At the HSE06 with spin–orbit coupling level, the junction between InAs and Al0.25In0.75As, pseudomorphic on Al0.25In0.75As(110) shows a band offset CBM(In₀.₇₅Al₀.₂₅As) − CBM(InAs) of 0.275 eV, a band offset VBM(InAs) − VBM(In₀.₇₅Al₀.₂₅As) of 0.211 eV, a calculated band gap of InAs of 0.361 eV and a calculated band gap of Al0.25In0.75As of 0.848 eV.
According to a dielectric-dependent hybrid with spin–orbit coupling, the junction between β-Al₀.₂₅In₀.₂₅Ga₁.₅O₃ and β-In₀.₅Al₀.₅GaO₃, pseudomorphic on β-Al₀.₂₅In₀.₂₅Ga₁.₅O₃(−201) has a band offset CBM(β-In0.5Al0.5GaO3) − CBM(β-Al0.25In0.25Ga1.5O3) of 0.0564 eV, a calculated band gap of β-Al₀.₂₅In₀.₂₅Ga₁.₅O₃ of 4.95 eV and a calculated band gap of β-In0.5Al0.5GaO3 of 4.75 eV.
According to HSE06 with spin–orbit coupling, the junction between GaSb0.625As0.375 and Ga0.5In0.5As, pseudomorphic on GaSb0.625As0.375(001) has a band offset CBM(In₀.₅Ga₀.₅As) − CBM(GaAs₀.₃₇₅Sb₀.₆₂₅) of -0.471 eV, a band offset VBM(GaAs₀.₃₇₅Sb₀.₆₂₅) − VBM(In₀.₅Ga₀.₅As) of 0.406 eV, a calculated band gap of GaSb0.625As0.375 of 0.616 eV and a calculated band gap of Ga0.5In0.5As of 0.551 eV.
At the HSE06 with spin–orbit coupling level, the junction between Cd₀.₆₈₇₅Zn₀.₃₁₂₅Te and Zn₀.₃₁₂₅Cd₀.₅Mg₀.₁₈₇₅Te, pseudomorphic on Zn₀.₃₇₅Cd₀.₆₂₅Te(001) shows a band offset CBM(Zn₀.₃₁₂₅Cd₀.₅Mg₀.₁₈₇₅Te) − CBM(Zn₀.₃₁₂₅Cd₀.₆₈₇₅Te) of 0.155 eV, a band offset VBM(Zn₀.₃₁₂₅Cd₀.₆₈₇₅Te) − VBM(Zn₀.₃₁₂₅Cd₀.₅Mg₀.₁₈₇₅Te) of 0.148 eV, a calculated band gap of Cd0.6875Zn0.3125Te of 1.40 eV and a calculated band gap of Zn₀.₃₁₂₅Cd₀.₅Mg₀.₁₈₇₅Te of 1.71 eV.
According to HSE06 with spin–orbit coupling, In0.1875Al0.125Ga0.6875As/Al0.25Ga0.75As0.125P0.875 on GaAs(001) has a band offset CBM(Al₀.₂₅Ga₀.₇₅As₀.₁₂₅P₀.₈₇₅) − CBM(In₀.₁₈₇₅Al₀.₁₂₅Ga₀.₆₈₇₅As) of 0.0810 eV, a band offset VBM(In₀.₁₈₇₅Al₀.₁₂₅Ga₀.₆₈₇₅As) − VBM(Al₀.₂₅Ga₀.₇₅As₀.₁₂₅P₀.₈₇₅) of 0.406 eV, a calculated band gap of In₀.₁₈₇₅Al₀.₁₂₅Ga₀.₆₈₇₅As of 1.23 eV and a calculated band gap of Al₀.₂₅Ga₀.₇₅As₀.₁₂₅P₀.₈₇₅ of 1.72 eV.
According to HSE06 with spin–orbit coupling, the junction between Ga₀.₈₁₂₅In₀.₁₈₇₅Sb and In₀.₂₅Al₀.₆₂₅Ga₀.₁₂₅Sb, pseudomorphic on In₀.₁₂₅Al₀.₈₇₅Sb(001) has a band offset CBM(In₀.₂₅Al₀.₆₂₅Ga₀.₁₂₅Sb) − CBM(In₀.₁₈₇₅Ga₀.₈₁₂₅Sb) of 0.690 eV, a band offset VBM(In₀.₁₈₇₅Ga₀.₈₁₂₅Sb) − VBM(In₀.₂₅Al₀.₆₂₅Ga₀.₁₂₅Sb) of 0.264 eV, a calculated band gap of Ga0.8125In0.1875Sb of 0.327 eV and a calculated band gap of In₀.₂₅Al₀.₆₂₅Ga₀.₁₂₅Sb of 1.28 eV.
According to HSE06 with spin–orbit coupling, the junction between InAs and In₀.₈₇₅Al₀.₁₂₅As₀.₅P₀.₅, pseudomorphic on In₀.₈₁Al₀.₁₉As(001) has a band offset CBM(In₀.₈₇₅Al₀.₁₂₅As₀.₅P₀.₅) − CBM(InAs) of 0.396 eV, a band offset VBM(InAs) − VBM(In₀.₈₇₅Al₀.₁₂₅As₀.₅P₀.₅) of 0.264 eV, a calculated band gap of InAs of 0.313 eV and a calculated band gap of In₀.₈₇₅Al₀.₁₂₅As₀.₅P₀.₅ of 0.972 eV.
At the HSE06 with spin–orbit coupling level, In0.3125Ga0.6875As/In0.1875Al0.8125As0.625Sb0.375 on InP(001) shows a band offset CBM(In₀.₁₈₇₅Al₀.₈₁₂₅As₀.₆₂₅Sb₀.₃₇₅) − CBM(In₀.₃₁₂₅Ga₀.₆₈₇₅As) of 0.947 eV, a band offset VBM(In₀.₃₁₂₅Ga₀.₆₈₇₅As) − VBM(In₀.₁₈₇₅Al₀.₈₁₂₅As₀.₆₂₅Sb₀.₃₇₅) of 0.0503 eV, a calculated band gap of In₀.₃₁₂₅Ga₀.₆₈₇₅As of 0.589 eV and a calculated band gap of In₀.₁₈₇₅Al₀.₈₁₂₅As₀.₆₂₅Sb₀.₃₇₅ of 1.59 eV.
At the HSE06 with spin–orbit coupling level, the junction between In₀.₅Al₀.₄₃₇₅Ga₀.₀₆₂₅P and AlAs, pseudomorphic on GaAs(001) shows a band offset CBM(AlAs) − CBM(In₀.₅Al₀.₄₃₇₅Ga₀.₀₆₂₅P) of -0.0435 eV, a band offset VBM(In₀.₅Al₀.₄₃₇₅Ga₀.₀₆₂₅P) − VBM(AlAs) of -0.182 eV, a calculated band gap of In₀.₅Al₀.₄₃₇₅Ga₀.₀₆₂₅P of 2.20 eV and a calculated band gap of AlAs of 1.97 eV.
At the HSE06 with spin–orbit coupling level, the junction between InAs and In₀.₅Al₀.₅As₀.₅Sb₀.₅, pseudomorphic on In₀.₆₂₅Al₀.₃₇₅As(001) shows a band offset CBM(In₀.₅Al₀.₅As₀.₅Sb₀.₅) − CBM(InAs) of 0.937 eV, a band offset VBM(InAs) − VBM(In₀.₅Al₀.₅As₀.₅Sb₀.₅) of -0.185 eV, a calculated band gap of InAs of 0.319 eV and a calculated band gap of In₀.₅Al₀.₅As₀.₅Sb₀.₅ of 1.07 eV.
At the HSE06 with spin–orbit coupling level, the junction between In₀.₃₁₂₅Ga₀.₆₈₇₅As₀.₈₇₅Sb₀.₁₂₅ and Ga₀.₈₇₅Al₀.₁₂₅As, pseudomorphic on GaAs(001) shows a band offset CBM(Al₀.₁₂₅Ga₀.₈₇₅As) − CBM(In₀.₃₁₂₅Ga₀.₆₈₇₅As₀.₈₇₅Sb₀.₁₂₅) of 0.340 eV, a band offset VBM(In₀.₃₁₂₅Ga₀.₆₈₇₅As₀.₈₇₅Sb₀.₁₂₅) − VBM(Al₀.₁₂₅Ga₀.₈₇₅As) of 0.415 eV, a calculated band gap of In₀.₃₁₂₅Ga₀.₆₈₇₅As₀.₈₇₅Sb₀.₁₂₅ of 0.684 eV and a calculated band gap of Ga0.875Al0.125As of 1.44 eV.
According to HSE06 with spin–orbit coupling, the junction between Ga₀.₃₁₂₅In₀.₆₈₇₅As and In₀.₆₈₇₅Al₀.₁₂₅Ga₀.₁₈₇₅As, pseudomorphic on In₀.₆₂₅Al₀.₃₇₅As(001) has a band offset CBM(In₀.₆₈₇₅Al₀.₁₂₅Ga₀.₁₈₇₅As) − CBM(In₀.₆₈₇₅Ga₀.₃₁₂₅As) of 0.160 eV, a band offset VBM(In₀.₆₈₇₅Ga₀.₃₁₂₅As) − VBM(In₀.₆₈₇₅Al₀.₁₂₅Ga₀.₁₈₇₅As) of 0.0703 eV, a calculated band gap of Ga0.3125In0.6875As of 0.464 eV and a calculated band gap of In₀.₆₈₇₅Al₀.₁₂₅Ga₀.₁₈₇₅As of 0.694 eV.
At the a dielectric-dependent hybrid with spin–orbit coupling level, the junction between BaTi₀.₅Zr₀.₅O₃ and Ba₀.₅Pb₀.₅Zr₀.₇₅Ti₀.₂₅O₃, pseudomorphic on BaZrO₃(001) (remark: this method failed a lab check: barrier for electrons) shows a band offset CBM(Ba₀.₅Pb₀.₅Zr₀.₇₅Ti₀.₂₅O₃) − CBM(BaZr₀.₅Ti₀.₅O₃) of 0.115 eV.
At the HSE06 with spin–orbit coupling level, the junction between Ga₀.₃₁₂₅In₀.₆₈₇₅As and In₀.₄₃₇₅Al₀.₁₈₇₅Ga₀.₃₇₅As₀.₃₇₅P₀.₆₂₅, pseudomorphic on InP(001) shows a band offset CBM(In₀.₄₃₇₅Al₀.₁₈₇₅Ga₀.₃₇₅As₀.₃₇₅P₀.₆₂₅) − CBM(In₀.₆₈₇₅Ga₀.₃₁₂₅As) of 0.593 eV, a band offset VBM(In₀.₆₈₇₅Ga₀.₃₁₂₅As) − VBM(In₀.₄₃₇₅Al₀.₁₈₇₅Ga₀.₃₇₅As₀.₃₇₅P₀.₆₂₅) of 0.281 eV, a calculated band gap of Ga0.3125In0.6875As of 0.477 eV and a calculated band gap of In₀.₄₃₇₅Al₀.₁₈₇₅Ga₀.₃₇₅As₀.₃₇₅P₀.₆₂₅ of 1.35 eV.
According to HSE06 with spin–orbit coupling, the junction between ZnTe₀.₃₁₂₅S₀.₆₈₇₅ and Ge, pseudomorphic on GaAs(110) (remark: this method failed a lab check: barrier for electrons) has a band offset CBM(Ge) − CBM(ZnS₀.₆₈₇₅Te₀.₃₁₂₅) of -0.0731 eV.
At the HSE06 with spin–orbit coupling level, the junction between In₀.₂₅Al₀.₁₈₇₅Ga₀.₅₆₂₅As and GaAs, pseudomorphic on GaAs(001) shows a band offset CBM(GaAs) − CBM(In₀.₂₅Al₀.₁₈₇₅Ga₀.₅₆₂₅As) of 0.0342 eV, a band offset VBM(In₀.₂₅Al₀.₁₈₇₅Ga₀.₅₆₂₅As) − VBM(GaAs) of 0.00570 eV, a calculated band gap of In₀.₂₅Al₀.₁₈₇₅Ga₀.₅₆₂₅As of 1.26 eV and a calculated band gap of GaAs of 1.30 eV.
According to HSE06 with spin–orbit coupling, the junction between In₀.₆₂₅Al₀.₃₇₅As₀.₃₁₂₅P₀.₆₈₇₅ and MgSe₀.₃₁₂₅S₀.₆₈₇₅, pseudomorphic on GaAs(110) (remark: this method failed a lab check: barrier for electrons) has a band offset CBM(MgS₀.₆₈₇₅Se₀.₃₁₂₅) − CBM(In₀.₆₂₅Al₀.₃₇₅As₀.₃₁₂₅P₀.₆₈₇₅) of 0.342 eV.
According to HSE06 with spin–orbit coupling, the junction between Ga₀.₇₅In₀.₂₅As and In₀.₇₅Al₀.₂₅As₀.₁₂₅P₀.₈₇₅, pseudomorphic on InP(001) has a band offset CBM(In₀.₇₅Al₀.₂₅As₀.₁₂₅P₀.₈₇₅) − CBM(In₀.₂₅Ga₀.₇₅As) of 0.510 eV, a band offset VBM(In₀.₂₅Ga₀.₇₅As) − VBM(In₀.₇₅Al₀.₂₅As₀.₁₂₅P₀.₈₇₅) of 0.537 eV, a calculated band gap of Ga0.75In0.25As of 0.609 eV and a calculated band gap of In₀.₇₅Al₀.₂₅As₀.₁₂₅P₀.₈₇₅ of 1.66 eV.
According to HSE06 with spin–orbit coupling, the junction between InP and Ga₀.₁₈₇₅In₀.₈₁₂₅P, pseudomorphic on In₀.₆₈₇₅Ga₀.₃₁₂₅As(001) has a band offset CBM(In₀.₈₁₂₅Ga₀.₁₈₇₅P) − CBM(InP) of 0.0448 eV, a band offset VBM(InP) − VBM(In₀.₈₁₂₅Ga₀.₁₈₇₅P) of -0.0845 eV, a calculated band gap of InP of 1.27 eV and a calculated band gap of Ga0.1875In0.8125P of 1.23 eV.
At the HSE06 with spin–orbit coupling level, the junction between ZnSe and MgS, pseudomorphic on ZnS₀.₇₅Se₀.₂₅(001) shows a band offset CBM(MgS) − CBM(ZnSe) of 0.412 eV, a band offset VBM(ZnSe) − VBM(MgS) of 1.80 eV, a calculated band gap of ZnSe of 2.33 eV and a calculated band gap of MgS of 4.54 eV.
At the a dielectric-dependent hybrid with spin–orbit coupling level, the junction between β-Ga₂O₃ and β-AlGaO₃, pseudomorphic on β-AlGaO₃(−201) shows a band offset CBM(β-AlGaO₃) − CBM(β-Ga₂O₃) of 0.870 eV, a calculated band gap of β-Ga₂O₃ of 5.24 eV and a calculated band gap of β-AlGaO₃ of 6.33 eV.
At the HSE06 with spin–orbit coupling level, the junction between In₀.₇₅Ga₀.₂₅As₀.₅P₀.₅ and Al₀.₇₅In₀.₂₅As, pseudomorphic on InP(001) shows a band offset CBM(In₀.₂₅Al₀.₇₅As) − CBM(In₀.₇₅Ga₀.₂₅As₀.₅P₀.₅) of 0.687 eV, a band offset VBM(In₀.₇₅Ga₀.₂₅As₀.₅P₀.₅) − VBM(In₀.₂₅Al₀.₇₅As) of 0.105 eV, a calculated band gap of In₀.₇₅Ga₀.₂₅As₀.₅P₀.₅ of 0.960 eV and a calculated band gap of Al0.75In0.25As of 1.75 eV.
At the HSE06 with spin–orbit coupling level, the junction between GaSb₀.₂₅As₀.₇₅ and AlAs, pseudomorphic on GaAs(001) shows a band offset CBM(AlAs) − CBM(GaAs₀.₇₅Sb₀.₂₅) of 0.0470 eV, a band offset VBM(GaAs₀.₇₅Sb₀.₂₅) − VBM(AlAs) of 0.983 eV, a calculated band gap of GaSb0.25As0.75 of 0.941 eV and a calculated band gap of AlAs of 1.97 eV.
At the a dielectric-dependent hybrid with spin–orbit coupling level, the junction between β-Ga₂O₃ and β-AlGa₀.₅In₀.₅O₃, pseudomorphic on β-Al₀.₇₅In₀.₂₅GaO₃(001) shows a band offset CBM(β-AlGa0.5In0.5O3) − CBM(β-Ga2O3) of 0.167 eV, a calculated band gap of β-Ga₂O₃ of 5.04 eV and a calculated band gap of β-AlGa0.5In0.5O3 of 5.14 eV.
According to HSE06 with spin–orbit coupling, the junction between Si and Ge, pseudomorphic on Si₀.₇₅Ge₀.₂₅(001) has a band offset CBM(Ge) − CBM(Si) of 0.548 eV, a band offset VBM(Si) − VBM(Ge) of -0.926 eV, a calculated band gap of Si of 0.961 eV and a calculated band gap of Ge of 0.583 eV. In experiments on the interface of Si with Ge, the conduction band offset is 0.12 eV (Si's edge is the higher, 298 K, n-n heterojunction, Ge grown on cleaved Si, capacitance-voltage) and the valence band offset is 0.83 eV (in size, film, Ge pseudomorphically strained on Si, X-ray photoelectron spectroscopy).
At the HSE06 with spin–orbit coupling level, the junction between GaSb and Ga₀.₅₆₂₅In₀.₄₃₇₅Sb, pseudomorphic on In₀.₀₆₂₅Ga₀.₉₃₇₅Sb(001) shows a band offset CBM(In₀.₄₃₇₅Ga₀.₅₆₂₅Sb) − CBM(GaSb) of -0.115 eV, a band offset VBM(GaSb) − VBM(In₀.₄₃₇₅Ga₀.₅₆₂₅Sb) of -0.108 eV, a calculated band gap of GaSb of 0.538 eV and a calculated band gap of Ga0.5625In0.4375Sb of 0.314 eV.
At the HSE06 with spin–orbit coupling level, In0.8125Al0.1875Sb/In0.625Al0.375Sb on In0.625Al0.375Sb(001) shows a band offset CBM(In₀.₆₂₅Al₀.₃₇₅Sb) − CBM(In₀.₈₁₂₅Al₀.₁₈₇₅Sb) of 0.193 eV, a band offset VBM(In₀.₈₁₂₅Al₀.₁₈₇₅Sb) − VBM(In₀.₆₂₅Al₀.₃₇₅Sb) of 0.118 eV, a calculated band gap of In₀.₈₁₂₅Al₀.₁₈₇₅Sb of 0.447 eV and a calculated band gap of In₀.₆₂₅Al₀.₃₇₅Sb of 0.759 eV.
At the HSE06 with spin–orbit coupling level, Ge/Al0.375Ga0.625As on GaAs(110) (remark: this method failed a lab check: barrier for electrons) shows a band offset CBM(Al₀.₃₇₅Ga₀.₆₂₅As) − CBM(Ge) of 0.259 eV.
According to HSE06 with spin–orbit coupling, InP/Hg0.3125Cd0.6875S0.9375Se0.0625 on InP(110) (remark: this method failed a lab check: barrier for electrons) has a band offset CBM(Hg₀.₃₁₂₅Cd₀.₆₈₇₅S₀.₉₃₇₅Se₀.₀₆₂₅) − CBM(InP) of -0.532 eV.
According to HSE06 with spin–orbit coupling, ZnTe/Cd0.75Mg0.25S0.5625Se0.4375 on ZnTe(110) has a band offset CBM(Cd₀.₇₅Mg₀.₂₅S₀.₅₆₂₅Se₀.₄₃₇₅) − CBM(ZnTe) of -1.16 eV, a band offset VBM(ZnTe) − VBM(Cd₀.₇₅Mg₀.₂₅S₀.₅₆₂₅Se₀.₄₃₇₅) of 1.11 eV, a calculated band gap of ZnTe of 1.99 eV and a calculated band gap of Cd₀.₇₅Mg₀.₂₅S₀.₅₆₂₅Se₀.₄₃₇₅ of 1.94 eV.
At the HSE06 with spin–orbit coupling level, In0.375Al0.625N/GaN on ZnO(10−10) shows a band offset CBM(GaN) − CBM(In₀.₃₇₅Al₀.₆₂₅N) of 0.258 eV, a calculated band gap of In₀.₃₇₅Al₀.₆₂₅N of 2.91 eV and a calculated band gap of GaN of 3.05 eV.
At the HSE06 with spin–orbit coupling level, the junction between CdSe and Cd₀.₅₆₂₅Hg₀.₄₃₇₅Se, pseudomorphic on Zn₀.₁₂₅Cd₀.₈₇₅Se(001) shows a band offset CBM(Hg₀.₄₃₇₅Cd₀.₅₆₂₅Se) − CBM(CdSe) of -0.526 eV, a band offset VBM(CdSe) − VBM(Hg₀.₄₃₇₅Cd₀.₅₆₂₅Se) of -0.257 eV, a calculated band gap of CdSe of 1.37 eV and a calculated band gap of Cd0.5625Hg0.4375Se of 0.591 eV.